First-principles data

[DFT (LDA)] Co3Ni [R-3m, rhombohedral], under biaxial strain of +3% in the (0001) plane: magnetic moment = 1.36 μB per atom
[DFT-PBEsol] Fe6TlSn [P4/mmm, tetragonal], same cell size and shape as Fe6AlSn: magnetic moment = 1.49 μB per atom
[rVV10] C20H16Br4FeS8Se8 [P-1, triclinic], under biaxial strain of -2.4% in the (010) plane (remark: doubtful: the cell isn't fully relaxed): magnetic moment = 0.08 μB per atom
[DFT-r2SCAN] FeCo3Al4 [P4/mmm, tetragonal]: magnetic moment = 0.05 μB per atom
[DFT-PBEsol] Ir2Co8NiRu [C2, monoclinic]: magnetic moment = 0.99 μB per atom
[DFT-PBEsol] Ti4Ir2Co [R-3m, rhombohedral]: magnetic moment = 0.06 μB per atom
[DFT-r2SCAN] Mn2FeAl5 [Amm2]: magnetic moment = 0.89 μB per atom
[rMS-RPBEl] YMn2SnSi [I4mm, tetragonal] (remark: not the ground state): magnetic moment = 0.85 μB per atom